Relaxed structures from a DFT study of the gas-phase ligand exchange Ni(tmeda)Cl2 + SiH3N(CH3)2 → Ni(N(CH3)2)(tmeda)Cl + SiH3Cl; tmeda: tetramethylethylenediamine

They can include metastable forms and fragments. Learned potentials proposed many of the starting structures.

The reactants' complex (8 C, 2 Cl, 25 H, 3 N, 1 Ni and 1 Si atoms, triplet), relaxed in ωB97X-D3(BJ):
40
pbc="F F F"
Ni 0.132 0.541 -0.111
C -1.594 -1.886 -0.616
H -1.583 -1.591 -1.67
H -1.78 -2.972 -0.526
H -2.409 -1.335 -0.134
N -0.314 -1.537 0.028
C -0.339 -1.995 1.426
H 0.571 -1.659 1.939
H -0.421 -3.097 1.475
H -1.206 -1.558 1.937
C 0.804 -2.194 -0.685
H 0.528 -3.233 -0.942
H 1.655 -2.244 0.007
C 1.199 -1.426 -1.935
H 0.322 -1.274 -2.58
H 1.946 -2.006 -2.511
N 1.727 -0.098 -1.583
C 1.8 0.756 -2.78
H 2.13 1.761 -2.483
H 0.811 0.84 -3.24
H 2.526 0.343 -3.506
C 3.088 -0.211 -1.033
H 3.446 0.785 -0.746
H 3.103 -0.826 -0.128
H 3.767 -0.644 -1.791
Cl -1.251 1.094 -1.866
Cl 1.7 0.817 1.539
C -2.652 1.136 1.162
H -2.92 1.087 0.098
H -2.772 0.138 1.611
H -3.341 1.823 1.683
N -1.25 1.579 1.294
C -1.133 2.99 0.857
H -1.709 3.664 1.518
H -0.075 3.292 0.883
H -1.507 3.088 -0.171
Si -0.765 1.503 3.016
H -0.498 0.123 3.462
H -2.007 1.939 3.733
H 0.272 2.487 3.37
